formula	symmetry	functional	remark	enthalpy of formation [eV per atom]	expt.
V2S3	R-3c	DFT-LDA	doubtful: it includes the strain energy of another functional's geometry	-1.22	-
V3Sc2O8	C2/m	r²SCAN	-	-3.12	-
Y3GeTe2	Immm	r²SCAN	-	-1.51	-
C40 VSi2	-	RPA@r²SCAN	-	-0.40	formation enthalpy = -125.6 kJ/mol (hexagonal)